DFT results

Crystal & System & Functional & Shortest Ru–P bond length between adsorbate and surface [Å] & Shortest Ru–Si bond length between adsorbate and surface [Å] & Shortest Ru_ads–Ru_surf distance [Å] & Length of the Ru–P bond in the adsorbed state [Å] & Length of the F–P bond in the adsorbed state [Å] \\
\hline
Ru(PF3)* on CsCl-structured RuSi(110), Ru/Si-terminated, precovered with 6.2 P nm⁻² & simulation cell of 0.97 nm² in the surface plane & rev-vdW-DF2 & 2.24 & 2.37 & 2.90 & 2.28 & 1.58 \\